Calculated properties

[r²SCAN] NbNi4P16 in C2/c, neutral vacant P site (VP), Wyckoff position 8f (0.21, 0.44, 0.05), in the P-rich limit: formation energy without structural relaxation = 1.45 eV, total magnetic moment change ΔM = 0.0 Bohr magnetons